Computed values

| Compound | Symmetry | Case | Functional | Surface energy [J/m²] |
|---|---|---|---|---|
| Cs2S2O6 | P63mc | (11-20) surface, ending in O over CsSO | r2SCAN | 0.20 |